Simulation summary

| Compound | Space group | System | Theory | Result | measured |
|---|---|---|---|---|---|
| Co | Fm-3m | - | DFT-PBEsol | D<sub>calc</sub> 9.319 g/cm3; mean nearest-neighbour (NN) spacing 2.458 angstrom; cell length a 3.476 angstrom; average Co-site bond length (12 nearest neighbors) 2.458 angstrom | density = 8.8 g/cm³ (fcc, 298 K), a = 3.54 Å (γ, fcc, high-temperature phase) |
| TaNbS5 | I4mm | at 1 GPa | DFT-PBEsol | volume strain ε<sub>V</sub> -1.804 % | - |